{"compound": "short-circuited VN(111)/ZnO(0001)/VN(111) capacitor with a wurtzite film and N-terminated electrodes", "system": "film: 8 cation layers, single domain, electrodes: cubic (B1) VN strained to film, interfaces: abrupt", "method": "PBEsol with a finer k-mesh on r2SCAN+rVV10 geometries", "remark": "the same calculation in HSE06 missed its lab check; an electrode reconstructed; a band edge is near the Fermi level in r2SCAN+rVV10, so carriers may spill into the film", "electron barrier (interface that the polarization points away from) [eV]": 0.68, "electron barrier (interface that the polarization points toward) [eV]": -0.02, "hole barrier (interface that the polarization points away from) [eV]": 0.04, "hole barrier (interface that the polarization points toward) [eV]": 0.73}
{"compound": "(10-10)-oriented AlN whose outermost Al atoms each carry one NH2 and whose outermost N atoms each carry one H", "system": "C atom (in C2H8AlN2; bonded to 2 H, C and Al) of the adsorbed product of the step N-AlEt2* + N2H4 → N-AlEt(NHNH2)* + C2H6 (earlier: AlEt3 monomer binds at N-H and loses Et as C2H6), coverage = 1.08/nm2", "method": "r2SCAN on r2SCAN+rVV10 geometries", "remark": "the product may have lower forms", "Bader charge of C (ground state) [e]": -0.59, "Bader charge of C (with the core hole, counting its charge) [e]": -1.30, "adsorbate's gain of Bader electrons with the core hole (which overstates the charge transfer)": 0.15}
{"compound": "gas-phase ion-pair formation e⁻ + ScCl2(OtBu) → ScCl(OtBu)⁺ + Cl⁻ + e⁻", "method": "CCSD(T)//ωB97X-D3(BJ)", "remark": "not checked against measurements", "thermochemical threshold energy at 0 K [eV]": 8.00}
{"compound": "first saddle point along the reaction coordinate for Al–P cleavage by OH⁻ in water (AlP modeled as an Al(OH)2(H2O)-PH2 cluster)", "system": "3 further explicit waters, etchant at 1 mol/L, hydrolysis; at this point: Al-P breaks", "method": "ωB97M-V/SMD//B3LYP-D4", "Al-P Wiberg bond order (bond to the leaving group)": 0.16, "intrinsic atomic orbital charge on the central Al [e]": 1.48, "intrinsic atomic orbital charge on the leaving P [e]": -0.72}
{"compound": "amorphous SiCN:H with a hydrogen content of 21 at.% (simulation cell Si46N32C26H28)", "system": "reaction Si-N + H2 → Si-H + H-N of one molecule with one Si-N bond, one bond picked for low TS energy, r = 1.87 Å, attacked Si coordination: 3 N + 1 C, leaving N coordination: 3 Si (108°, 133° to the bond)", "method": "r2SCAN+rVV10", "remark": "this method missed its lab check on reaction energies; the glass is a bond-switching model; this glass's gap and easiest reactions may be those of defects", "free energy of reaction (each gas at 1 bar, 25 °C) [eV]": -0.09, "free energy of reaction (each gas at 1 bar, 400 °C) [eV]": 0.43, "free energy of reaction (each gas at 1 bar, 900 °C) [eV]": 1.15}
{"compound": "Si-site Co at the symmetric tilt grain boundary with (114) boundary plane and [1-10] tilt axis in C11b WSi2", "system": "solute swapped for a Si atom 0.7 Å from the plane of the boundary, one per 0.82 nm² of boundary area", "method": "DFT-r2SCAN", "remark": "not checked against measurements; may not be fully relaxed", "segregation energy from a substitutional site in bulk WSi2 (negative if bound) [eV]": -1.39}
{"compound": "Σ3 (112)[1-10] STGB in bcc W", "system": "uniaxial strain normal to the GB at 0 K (transverse lattice clamped), 20-site bicrystal supercell, 2.7 Å minimum lateral extent, 13 Å between boundaries", "method": "RPBE", "remark": "not checked against measurements; too small to tell from the scatter between runs", "change in the ideal tensile strength from the perfect crystal's (that being pulled the same way in its smallest cell) [%]": -6.1}
{"compound": "aqueous-phase rupture of the Si–O linkage by the OH⁻ ion in a silylated oxide or low-permittivity film modeled as the cluster Si(OH)3-OSi(CH3)3", "system": "explicit solvation by 3 further H2O, 1 mol dm⁻³ etchant, by an associative mechanism", "method": "ωB97M-V/SMD//B3LYP-D4", "remark": "this method missed its lab check", "Gibbs energy of the reactant complex relative to the separated reactants (25 °C) [kJ/mol]": -8.9, "Gibbs energy of the first transition state relative to the separated reactants (Si-O forms, 25 °C) [kJ/mol]": 40.9, "Gibbs energy of the intermediate relative to the separated reactants (adduct, 25 °C) [kJ/mol]": 24.1, "Gibbs energy of the second transition state relative to the separated reactants (Si-O breaks, 25 °C) [kJ/mol]": 39.1, "Gibbs energy of the product complex relative to the separated reactants (25 °C) [kJ/mol]": 6.2}